DFT results

According to BEEF-vdW on rev-vdW-DF2 geometries, an ordered monolayer of the carboxylic acid C7H6O2 (R-COOH → RCOO* + ½ H2, R = phenyl) on unmodified copper (111) (coverage 5.21 molecules nm⁻², 2 per surface cell) (remark: not checked against measurements) has an average reaction energy per adsorbate (uncoated surface and gas as reference, negative = favourable) of -0.39 eV and a bare-surface work function Φ0 of 4.99 eV.